Computed values

AlMe2Cl adsorbed on amorphous Si3N4 with 4.3 F and 4.3 NH per nm², molecular adsorbate, areal density 0.86 nm⁻²; r²SCAN+rVV10 (remark: one small patch, and a learned potential made the glass; the surface is metastable, as it has a lower form); shortest bond from adsorbate Al to surface N: 2.03 Å; shortest hydrogen bond (N-H···Cl, from the surface's H to the acceptor): 2.20 Å; largest change in Al-Cl bond length on adsorption: 0.069 Å; largest change in Al-C bond length on adsorption: 0.025 Å